DFT results

HSE06 on r2SCAN geometries gives a Ga atom (bonded to 4 O at 1.82 to 1.87 Å) in amorphous InGaZnO4 (cooled at 3 K/ps) (defect-free, quenched sample 2) (remark: such values missed their lab check; a learned potential made the glass) a quadrupole coupling C_Q of ⁷¹Ga of 12.9 MHz.